monoclinic YInSc5N7 (Cm) was studied in DFT-PBEsol, where its mixing energy relative to Y2Sc5N7 and In2Sc5N7 in the C2/m structure equals 2.602 meV atom⁻¹ and its directional harmonic mean hole mass ⟨1/m_h*⟩⁻¹ equals 0.464 m_0.